First-principles data

V2NbCN2 (Imm2) | r²SCAN | formation energy: -0.88 eV/atom
CoNiAgAl (Pmm2) | MS-B86bl | formation energy: -0.03 eV/atom